Computed values

NaLaTi2O6 (sodium lanthanum titanate) in R3, rhombohedral; HSE12s (remark: doubtful); theoretical Eg^dir: 4.065 eV; mh* (harmonic average over directions): 2.078 m_0; elastic tensor component C11: 326.5 GPa; elastic tensor component C12: 185.2 GPa; elastic tensor component C13: 120.6 GPa; elastic tensor component C33: 351.9 GPa